DFT results

TiNbCo6 (P4/mmm), Ta substituting for Nb, 1 in 4 | r²SCAN | ΔE_sub -0.24 eV
K4Na4AsPCl2 (Pm), Se dopant on a Cl site (Se_Cl) (site 2 of 2), 1 of 4 replaced | GGA-PBEsol | ΔE_sub 0.71 eV
ScCuSTe (Pmm2), Ti dopant on a Sc site (Ti_Sc), 1 of 8 replaced | r²SCAN | ΔE_sub 1.47 eV
TaNb2CN2 (P3m1), Mo substituting for Nb (next to 6 N), 1 in 8 | GGA-PBEsol | ΔE_sub 0.91 eV
GeSiO4 (I41md), Ga dopant on a Ge site (Ga_Ge), 1 of 6 replaced | MACE-MPA-0+D3(BJ) (machine-learned potential) | ΔE_sub 0.62 eV
N-phase NaNbO3, Ta dopant on a Nb site (Ta_Nb), 1 of 8 replaced | r²SCAN (remark: doubtful: it includes the strain energy of another functional's geometry) | ΔE_sub -1.37 eV
Li2IrGa (F-43m), Hg substituting for Ga, 1 in 8 | r2SCAN+rVV10 (remark: doubtful: it includes the strain energy of another functional's geometry) | ΔE_sub 1.60 eV
1T-PtSe2, P dopant on a Se site (P_Se), +1.6% (0001) epitaxial strain, dopant fraction 1/18 | PBE+D3(BJ) | ΔE_sub 0.24 eV
B2 ScAl (Pm-3m), Pd substituting for Al, 1 in 16 | r²SCAN | ΔE_sub -0.68 eV
kesterite Cu2ZnSnS4, Cd dopant on a Cu site (Cd_Cu) (site 2 of 2), 1 of 8 replaced | GGA-PBE | ΔE_sub 0.17 eV
Rb2PbO3 (Cmc21), Al substituting for Pb, 1 in 6 | PET-OMat-S (machine-learned potential) | ΔE_sub -3.45 eV
HfTiSe4, La dopant on a Hf site (La_Hf) in a sheet, 1 of 6 replaced | GGA-PBEsol | ΔE_sub 0.51 eV
Ge3Si5 (P1), P dopant on a Si site (P_Si) (site 5 of 5), 1 of 20 replaced | vdW-DF (remark: doubtful: it includes the strain energy of another functional's geometry) | ΔE_sub 0.52 eV
TaNbSe2Te2 (P-6m2), Al substituting for Nb, 1 in 4 | GGA-PBE (remark: doubtful: it includes the strain energy of another functional's geometry) | ΔE_sub 1.99 eV
LiCaSn (P-6m2), Cd dopant on a Li site (Cd_Li) (3-fold site), 1 of 12 replaced | r2SCAN+rVV10 | ΔE_sub -0.17 eV
MgHgS2 (R3m), Al dopant on a Hg site (Al_Hg), +1.5% biaxial strain in the (0001) plane (cubic {111}), 1 in 7 substituted | PET-OMAD-S (machine-learned potential) | ΔE_sub -1.75 eV
Pt4GeSi (C2/m), Zn substituting for Si, 1 in 4 | PET-OMat-S (machine-learned potential) | ΔE_sub 0.89 eV
NbMoN2 (P-6m2), W dopant on a Mo site (W_Mo), 1 of 9 replaced | GGA-PBEsol | ΔE_sub 0.34 eV
Mo2S3Se (P3m1), As dopant on a S site (As_S) (site 1 of 3), 1 of 12 replaced | LDA (remark: doubtful: it includes the strain energy of another functional's geometry) | ΔE_sub 1.92 eV
La4Y2O9 (P3m1), Hf dopant on a La site (Hf_La) (site 3 of 4), 1 of 12 replaced | MACE-MPA-0 (machine-learned potential) | ΔE_sub -0.04 eV
HfWO4 (Cmmm), Si dopant on a W site (Si_W), 1 of 4 replaced | PET-MAD-S 1.6 (machine-learned potential) | ΔE_sub -3.00 eV
GaAlO3 (R3c), In dopant on a Ga site (In_Ga), 1 of 8 replaced | MACE-MPA-0 (machine-learned potential) | ΔE_sub 1.34 eV
Si3C2Ge (P3m1), Bi dopant on a Ge site (Bi_Ge), 1 of 4 replaced | r²SCAN (remark: doubtful: it includes the strain energy of another functional's geometry) | ΔE_sub 2.57 eV
LiFeP (P4/nmm), Mn dopant on a Fe site (Mn_Fe), 1 of 8 replaced | GGA-PBEsol | ΔE_sub 0.30 eV